{"formula": "Cs2CuAmCl6", "sg": "Fm-3m", "xc": "r2SCAN+rVV10", "Cs 5p electron count per atom (filled states)": 6.0, "Cs 5p-band center vs. E_F (occupied states) [eV]": -8.31, "Cu 3d electron count per atom (filled states)": 9.7, "Cu 3d-band center vs. E_F (occupied states) [eV]": -1.28, "Am 6d electron count per atom (filled states)": 1.8, "Am 5f electron count per atom (filled states)": 6.5}
{"formula": "alpha-Li₂O", "xc": "r²SCAN", "O 2p electron count per atom (filled states)": 5.5, "occupied O 2p band center relative to the valence band maximum [eV]": -1.17}
{"formula": "NaFeP₂O₈", "sg": "P1̄", "xc": "r2SCAN+U", "Fe 3d electron count per atom (filled states)": 5.6, "occupied Fe 3d band center relative to the valence band maximum [eV]": -5.81, "P 3p electron count per atom (filled states)": 1.1, "occupied P 3p band center relative to the valence band maximum [eV]": -5.07, "O 2p electron count per atom (filled states)": 4.9, "occupied O 2p band center relative to the valence band maximum [eV]": -3.06}
{"formula": "PtAg₆Au₁₂", "sg": "R3̄", "xc": "r²SCAN", "Pt 5d electron count per atom (filled states)": 9.3, "Pt 5d-band center vs. E_F (occupied states) [eV]": -2.34, "Ag 4d electron count per atom (filled states)": 9.9, "Ag 4d-band center vs. E_F (occupied states) [eV]": -4.60, "Au 5d electron count per atom (filled states)": 9.8, "Au 5d-band center vs. E_F (occupied states) [eV]": -4.30}
{"formula": "Ba₃Mg₄", "sg": "I4/mmm", "xc": "r²SCAN", "Ba 5p electron count per atom (filled states)": 6.0, "Ba 5p-band center vs. E_F (occupied states) [eV]": -14.52}
{"formula": "TiMoGe₄", "sg": "C2/m", "xc": "r²SCAN", "Ge 4p electron count per atom (filled states)": 2.6, "Ge 4p-band center vs. E_F (occupied states) [eV]": -3.72}
{"formula": "BaMn2FeSi2O9", "sg": "C2", "xc": "r2SCAN+U", "Ba 5p electron count per atom (filled states)": 5.9, "occupied Ba 5p band center relative to the valence band maximum [eV]": -11.38, "Mn 3d electron count per atom (filled states)": 5.0, "occupied Mn 3d band center relative to the valence band maximum [eV]": -3.15, "Fe 3d electron count per atom (filled states)": 5.7, "occupied Fe 3d band center relative to the valence band maximum [eV]": -6.22}
{"formula": "Cu₃GeO₂(PO₄)₂", "sg": "P2₁/m", "xc": "r²SCAN", "Cu 3d electron count per atom (filled states)": 9.2, "occupied Cu 3d band center relative to the valence band maximum [eV]": -1.83, "Ge 4s electron count per atom (filled states)": 0.5, "occupied Ge 4s band center relative to the valence band maximum [eV]": -8.99, "Ge 4p electron count per atom (filled states)": 1.0, "occupied Ge 4p band center relative to the valence band maximum [eV]": -5.79}
{"formula": "Cu₄Zn₃", "sg": "R3̄", "xc": "r²SCAN", "Cu 3d electron count per atom (filled states)": 9.8, "Cu 3d-band center vs. E_F (occupied states) [eV]": -3.32, "Zn 3d electron count per atom (filled states)": 10, "Zn 3d-band center vs. E_F (occupied states) [eV]": -7.73}
{"formula": "Sr₃Ac₂N₄", "sg": "C2/m", "xc": "r²SCAN", "Ac 6d electron count per atom (filled states)": 1.9, "Ac 6d-band center vs. E_F (occupied states) [eV]": -2.24, "Ac 5f electron count per atom (filled states)": 0.5, "Ac 5f-band center vs. E_F (occupied states) [eV]": -2.08, "N 2p electron count per atom (filled states)": 4.3, "N 2p-band center vs. E_F (occupied states) [eV]": -1.06}
{"formula": "FeRuO₄", "sg": "I4₁md", "xc": "r2SCAN+U", "Fe 3d electron count per atom (filled states)": 5.6, "occupied Fe 3d band center relative to the valence band maximum [eV]": -6.32, "Ru 4d electron count per atom (filled states)": 5.6, "occupied Ru 4d band center relative to the valence band maximum [eV]": -4.57, "O 2p electron count per atom (filled states)": 4.9, "occupied O 2p band center relative to the valence band maximum [eV]": -3.82}
{"formula": "BaPtGeO₆", "sg": "P312", "xc": "r²SCAN", "Ba 5p electron count per atom (filled states)": 5.9, "occupied Ba 5p band center relative to the valence band maximum [eV]": -10.73, "Pt 5d electron count per atom (filled states)": 7.1, "occupied Pt 5d band center relative to the valence band maximum [eV]": -5.05, "Ge 4s electron count per atom (filled states)": 0.6, "occupied Ge 4s band center relative to the valence band maximum [eV]": -7.34}
{"formula": "MgFeSnO₄", "sg": "Imma", "xc": "r2SCAN+U", "O 2p electron count per atom (filled states)": 5.2, "occupied O 2p band center relative to the valence band maximum [eV]": -4.23}
{"formula": "La₂MgPd₄Al₃", "sg": "P4̄m2", "xc": "r²SCAN", "Al 3p electron count per atom (filled states)": 2.2, "Al 3p-band center vs. E_F (occupied states) [eV]": -2.55}
{"formula": "AsF₅", "sg": "P6₃/mmc", "xc": "r2SCAN+rVV10", "As 4s electron count per atom (filled states)": 0.6, "occupied As 4s band center relative to the valence band maximum [eV]": -8.07, "As 4p electron count per atom (filled states)": 0.9, "occupied As 4p band center relative to the valence band maximum [eV]": -4.26, "F 2p electron count per atom (filled states)": 5.5, "occupied F 2p band center relative to the valence band maximum [eV]": -1.74}
{"formula": "Rb₂Cd₂PdCl₈", "sg": "C2/m", "xc": "r2SCAN+rVV10", "Cl 3p electron count per atom (filled states)": 5.6, "occupied Cl 3p band center relative to the valence band maximum [eV]": -2.19}
{"formula": "C₁₅H₁₈O₃", "sg": "C2", "xc": "r2SCAN+rVV10", "C 2p electron count per atom (filled states)": 2.7, "occupied C 2p band center relative to the valence band maximum [eV]": -5.14, "H 1s electron count per atom (filled states)": 0.7, "occupied H 1s band center relative to the valence band maximum [eV]": -5.52, "O 2p electron count per atom (filled states)": 4.5, "occupied O 2p band center relative to the valence band maximum [eV]": -4.49}
{"formula": "CsTlTiO₃", "sg": "Cmcm", "xc": "r²SCAN", "Cs 5p electron count per atom (filled states)": 5.9, "occupied Cs 5p band center relative to the valence band maximum [eV]": -7.89, "Tl 6s electron count per atom (filled states)": 1.7, "occupied Tl 6s band center relative to the valence band maximum [eV]": -3.34, "Tl 6p electron count per atom (filled states)": 0.8, "occupied Tl 6p band center relative to the valence band maximum [eV]": -2.52}
{"formula": "CaPd₂Al₃", "sg": "P6/mmm", "xc": "r²SCAN", "Pd 4d electron count per atom (filled states)": 9.4, "Pd 4d-band center vs. E_F (occupied states) [eV]": -3.65, "Al 3p electron count per atom (filled states)": 2.4, "Al 3p-band center vs. E_F (occupied states) [eV]": -3.18}
{"formula": "La₃Pd₇Ge₂", "sg": "I4/mmm", "xc": "r²SCAN", "La 5d electron count per atom (filled states)": 2.1, "La 5d-band center vs. E_F (occupied states) [eV]": -2.73, "La 4f electron count per atom (filled states)": 0.2, "La 4f-band center vs. E_F (occupied states) [eV]": -2.48, "Pd 4d electron count per atom (filled states)": 9.3, "Pd 4d-band center vs. E_F (occupied states) [eV]": -3.18}
{"formula": "Pb2LaF11", "sg": "Ibam", "xc": "r²SCAN", "La 4f electron count per atom (filled states)": 0.2, "occupied La 4f band center relative to the valence band maximum [eV]": -1.46, "F 2p electron count per atom (filled states)": 5.5, "occupied F 2p band center relative to the valence band maximum [eV]": -1.38}
{"formula": "Y₃Mg₂AgAu₂In", "sg": "Amm2", "xc": "r²SCAN", "In 5s electron count per atom (filled states)": 1.3, "In 5s-band center vs. E_F (occupied states) [eV]": -5.80, "In 5p electron count per atom (filled states)": 2.8, "In 5p-band center vs. E_F (occupied states) [eV]": -2.30}
{"formula": "Ag₁₃Zn₃", "sg": "Amm2", "xc": "r²SCAN", "Ag 4d electron count per atom (filled states)": 9.9, "Ag 4d-band center vs. E_F (occupied states) [eV]": -4.93, "Zn 3d electron count per atom (filled states)": 10, "Zn 3d-band center vs. E_F (occupied states) [eV]": -7.69}
{"formula": "Y2SnS4", "sg": "Fd-3m", "xc": "r2SCAN+rVV10", "Y 4d electron count per atom (filled states)": 1.7, "Sn 5s electron count per atom (filled states)": 1.9, "occupied Sn 5s band center relative to the valence band maximum [eV]": -5.48, "Sn 5p electron count per atom (filled states)": 1.5, "S 3p electron count per atom (filled states)": 4.8, "occupied S 3p band center relative to the valence band maximum [eV]": -2.96}
{"formula": "Na2AuInCl6", "sg": "P1", "xc": "r2SCAN+rVV10", "Au 5d electron count per atom (filled states)": 9.6, "occupied Au 5d band center relative to the valence band maximum [eV]": -1.55, "In 5s electron count per atom (filled states)": 0.8, "occupied In 5s band center relative to the valence band maximum [eV]": -6.68, "In 5p electron count per atom (filled states)": 1.4, "Cl 3p electron count per atom (filled states)": 5.5}
{"formula": "MgPtZn₄", "sg": "F4̄3m", "xc": "r²SCAN", "Pt 5d electron count per atom (filled states)": 9.3, "Pt 5d-band center vs. E_F (occupied states) [eV]": -3.41, "Zn 3d electron count per atom (filled states)": 10, "Zn 3d-band center vs. E_F (occupied states) [eV]": -8.06}
{"formula": "TiVCu₄In₂", "sg": "P4/mmm", "xc": "r²SCAN", "Ti 3d electron count per atom (filled states)": 3.0, "Ti 3d-band center vs. E_F (occupied states) [eV]": -2.13, "V 3d electron count per atom (filled states)": 4.0, "V 3d-band center vs. E_F (occupied states) [eV]": -1.66, "Cu 3d electron count per atom (filled states)": 9.7, "Cu 3d-band center vs. E_F (occupied states) [eV]": -3.72}
{"formula": "La₂Co₂Sn", "sg": "Cmmm", "xc": "r²SCAN", "La 5d electron count per atom (filled states)": 2.3, "La 5d-band center vs. E_F (occupied states) [eV]": -2.01, "La 4f electron count per atom (filled states)": 0.2, "La 4f-band center vs. E_F (occupied states) [eV]": -1.31, "Co 3d electron count per atom (filled states)": 7.8, "Co 3d-band center vs. E_F (occupied states) [eV]": -2.15}
{"formula": "Sc4PdGa3", "sg": "P4/mmm", "xc": "r²SCAN", "Ga 4p electron count per atom (filled states)": 2.4, "Ga 4p-band center vs. E_F (occupied states) [eV]": -2.70}
{"formula": "Ca₄AlTi₃Si₄O₁₉F", "sg": "P1̄", "xc": "r²SCAN", "O 2p electron count per atom (filled states)": 5.1, "occupied O 2p band center relative to the valence band maximum [eV]": -2.24, "F 2p electron count per atom (filled states)": 5.7, "occupied F 2p band center relative to the valence band maximum [eV]": -5.19}
{"formula": "WCr", "sg": "Pm3̄m", "xc": "r²SCAN", "W 5d electron count per atom (filled states)": 4.8, "W 5d-band center vs. E_F (occupied states) [eV]": -3.08, "Cr 3d electron count per atom (filled states)": 5.2, "Cr 3d-band center vs. E_F (occupied states) [eV]": -2.28}
{"formula": "NaAg₂PO₄", "sg": "I4̄2m", "xc": "r²SCAN", "Ag 4d electron count per atom (filled states)": 9.9, "occupied Ag 4d band center relative to the valence band maximum [eV]": -2.78, "P 3p electron count per atom (filled states)": 1.1, "occupied P 3p band center relative to the valence band maximum [eV]": -6.70, "O 2p electron count per atom (filled states)": 5.1, "occupied O 2p band center relative to the valence band maximum [eV]": -4.53}